cubic Y (yttrium) [Fm$\bar{3}$m, cubic], under 6 GPa pressure by SCAN -> density of states within about 0.2 eV of the Fermi level 1.319 states/eV per atom, enthalpy relative to the hcp structure 23.04 meV/atom
hexagonal NbReSe$_{2}$Te$_{2}$ [P$\bar{6}$m2, hexagonal], under 3 GPa pressure by PBE+D3(BJ) -> density of states within about 0.2 eV of the Fermi level 0.939 states/eV per atom
orthorhombic CoPt$_{2}$NiAl$_{4}$ [Amm2, orthorhombic], (001)-plane biaxial strain: +4.5%, cell clamped out of plane by DFT (PBEsol) -> density of states within about 0.2 eV of the Fermi level 0.550 states/eV per atom, energy relative to the unstrained cell 62.48 meV/atom, mean in-plane stress, positive in tension 15.12 GPa
tetragonal TaNbCN [P4/mmm, tetragonal], -2.4% isotropic strain within the (100) plane by LAK -> density of states within about 0.2 eV of the Fermi level 0.377 states/eV per atom, mean Fermi velocity 9.083 10⁵ m/s
WMoSe6 [Amm2] by vdW-DF-cx -> density of states within about 0.2 eV of the Fermi level 0.458 states/eV per atom
orthorhombic SbBN$_{2}$ [Cmm2, orthorhombic] by optB88-vdW -> density of states within about 0.2 eV of the Fermi level 0.383 states/eV per atom, mean Fermi velocity 4.967 10⁵ m/s
orthorhombic W$_{5}$Mo [Cmmm, orthorhombic], uniaxial [100] strain of -1% by DFT (PBEsol) (remark: doubtful: the k-mesh, or the interpolation on it, may be too coarse) -> density of states within about 0.2 eV of the Fermi level 0.500 states/eV per atom
GeCu2O4 [I-42m] by AM05 -> density of states within about 0.2 eV of the Fermi level 0.464 states/eV per atom
orthorhombic Ta$_{3}$Al$_{5}$ [Pmmm, orthorhombic] by DFT-LDA -> density of states within about 0.2 eV of the Fermi level 0.505 states/eV per atom
hexagonal Rh (elemental rhodium) [P6$_{3}$/mmc, hexagonal] by vdW-DF-cx -> density of states within about 0.2 eV of the Fermi level 1.502 states/eV per atom, mean Fermi velocity 4.106 10⁵ m/s
rock-salt zirconium(III) nitride [Fm$\bar{3}$m, cubic] by DFT (PBE) -> density of states within about 0.2 eV of the Fermi level 0.342 states/eV per atom, mean Fermi velocity 9.991 10⁵ m/s
rhombohedral AuGaSeTe [R3m, rhombohedral] by r²SCAN+D4 -> density of states within about 0.2 eV of the Fermi level 0.612 states/eV per atom, mean Fermi velocity 4.759 10⁵ m/s